Computed values

Q: What does PBE0-D3(BJ)//ωB97X-D3(BJ) give for the gas-phase dissociation NHF2 → NF2 + H (remark: not checked against measurements)?
A: The bond dissociation energy D_0 is 2.91 eV.

Task: estimate the transition-state theory on ωB97M-V//r2SCAN+rVV10 result for the reaction Ru(dmbd)(CO)2* + H2 → Ru(dmbd)(CO)(H2)* + CO (with the co-reactant's H-H bond parted) on amorphous Al2O3 surface with OH groups at a density of 7.2 nm⁻², following the adsorption step Ru(DMBD)(CO)3 → Ru(DMBD)(CO)2* + CO (A = 1.11 nm², P = 10 Pa) (remark: not checked against measurements; one patch of a glass that a learned potential made; the slab has a lower form; with estimated vibrations).
Answer: log10(k/s⁻¹) from the adsorbed state at 250 °C -3.9